Calculated properties

When D019 Fe3Sn (uniaxial strain ∥ [1-100]: -0.5%) is calculated with BLYP, the mean density of states in a window of roughly ±0.2 eV centred on EF is 0.620 states/eV per atom, the spin polarization around the Fermi energy is -8.59 % and the largest on-site spin moment is 2.378 μB. When unstrained Fe3Sn (D0_19, P63/mmc) is measured, the ordered moment is 2.27 μB (for Fe, 77 K).
We ran PBEsol on YRu2Sb2 (I4/mmm) and found that its mean density of states in a window of roughly ±0.2 eV centred on EF is 0.469 states/eV per atom, its Voigt–Reuss–Hill shear modulus is 42.21 GPa, its Hill-averaged Young's modulus is 114.4 GPa, its elastic stiffness constant C11 is 176.6 GPa, its elastic stiffness constant C12 is 119.8 GPa and its elastic stiffness constant C13 is 95.06 GPa.